MnFe5Tl4 (space group P4/mmm) was studied in HISS (remark: doubtful: it relaxed to a cell whose proportions differ from the given one's by over 8%), where its atomic volume equals 19 Å^3/atom.